## cubic scandium oxide (No. 206), Sc vacancy complexed with H at an interstitial site, minimum-energy configuration at every charge state
hybrid DFT (HSE06) results
remark: not checked against measurements
transition level (0/2−) above E_v: 1.50 eV
pressure coefficient of the energy separation from the VBM up to the (0/-2) level: 2 meV/GPa
linear pressure coefficient of E_CBM − ε(0/-2): 7 meV/GPa

## the gas-phase reaction TaCl4(OEt) → TaHCl4 + MeCHO
ωB97M(2)//PBE0-D3(BJ) results
remark: not checked against measurements
reaction enthalpy ΔH_r at T = 298 K: 223.0 kJ mol⁻¹

## single As-for-Ti substitution 4.0 Å under the terminating Al plane of Al3Ti(110), arsenic relaxes away from the ideal site
rev-vdW-DF2 results
z(As) − z(top atoms of clean surface): -2.71 angstrom
off-center displacement of As: 1.32 angstrom
As–Al nearest-neighbour distance: 2.56 angstrom
As–Ti nearest-neighbour distance: 3.02 angstrom
QTAIM charge of As: -1.52 e
largest host-lattice atomic displacement u_max: 0.96 angstrom

## gas-phase dissociative ionization e⁻ + RuCp(SiH3)(CO)2 → Ru(SiH3)(CO)2 + Cp⁺ + 2 e⁻
r2SCAN-D4//ωB97X-D3(BJ) results
remark: not checked against measurements
thermochemical threshold E_th(0 K): 12.69 eV

## CH3C* → CH3* + C* on Al-terminated θ-CuAl2(001)
rev-vdW-DF2 results
remark: this method missed its lab check
energy barrier for the surface reaction from the adsorbed initial state: 2.00 eV

## quartz (silica) (No. 154), N at an interstitial site, spin-polarized, total moment 0 μB at charge state +1 and 1 μB at charge state 0
hybrid DFT (HSE06) results
remark: such values missed their lab check
reorganization energy in charge state +1, from the optimized geometry of charge state 0: 1.54 eV
mean number of phonons emitted (Huang–Rhys factor) on relaxing in charge state +1 from the charge 0 geometry: 25
effective phonon frequency ħΩ for charge state +1 in the +1/0 configuration coordinate diagram: 55 meV
reorganization energy in charge state 0, from the optimized geometry of charge state +1: 1.62 eV
mean number of phonons emitted (Huang–Rhys factor) on relaxing in charge state 0 from the charge +1 geometry: 25
effective phonon frequency ħΩ for charge state 0 in the +1/0 configuration coordinate diagram: 58 meV

## rhombohedral BaTiO3 (R3m), Ga on Ba's site
r2SCAN with HSE06 band edges results
remark: the host's gap is unsure; this method missed its lab check
transition level (1+/1−) above E_v: 2.85 eV
transition level (1+/1−) below E_c: 1.11 eV

## InGaZnO4 in the amorphous phase, O atom (neighbours Ga at 1.85 Å (which has 3 O), Zn at 1.93 Å (4 O), In at 2.09 Å (6 O); 3.51 Å from the defect) at an O vacancy (charge +1; the missing O was bonded to 1 In, 1 Ga and 1 Zn; nearest metals Zn at 1.9 Å, Ga at 2.0 Å, In at 2.6 Å, Ga at 2.6 Å and In at 2.9 Å)
LAK on r2SCAN geometries results
remark: not checked against measurements; a learned potential made the glass; it may ionize in a larger cell; this form is never the stable one in HSE06
A_iso(¹⁷O): -27.0 MHz
¹⁷O hyperfine principal value (smallest in magnitude): -16.2 MHz
¹⁷O hyperfine tensor eigenvalue of second-largest magnitude: -16.7 MHz
largest-magnitude principal value of the ¹⁷O hyperfine tensor: -48.0 MHz

## Cl atom loss from gas-phase InCl3(NH3)⁻ to give InCl2(NH3)⁻
ωB97M-V//ωB97X-D3(BJ) results
remark: not checked against measurements
dissociation energy at 0 K: 2.81 eV

## Nb,N-codoped polar orthorhombic HfO2 (Pca2₁) with Nb on 12.5% of cation sites and N on 6.25% of anion sites, stress-free boundary conditions, one quasirandom Hf28Nb4O60N4 simulation cell, whole-cell polarization switching that swaps polar and spacer layers
DFT-PBEsol results
remark: the same calculation in r2SCAN+rVV10 missed its lab check; real films switch at far lower fields
homogeneous-switching coercive field from the path's steepest slope, forward: 15.3 MV/cm
intrinsic switching field from the maximum slope of the energy path, backward: 10.7 MV/cm

## Si solute at the (11-24)[1-100] STGB in hcp Ru, interstitial occupancy, solute areal density of 1.55×10¹⁴ cm⁻²
DFT (r2SCAN) results
minimum Si-Ru distance: 2.28 angstrom
Q_Bader of solute Si: 0.95 e
extra boundary-normal displacement of the grains compared with the clean boundary (positive = expansion): 0.14 angstrom

## bare monoclinic ZrO2(-111), recoil ejection of O from the surface, kick along the outward normal to the O atom, which has 3 O-Zr bonds to the surface and lies 0.45 Å below the highest atom, 1.33 nm² cell at 0 K
RPBE on r2SCAN geometries results
remark: not checked against measurements
rigid dissociation energy for loss of neutral O (no atoms relaxed): 8.76 eV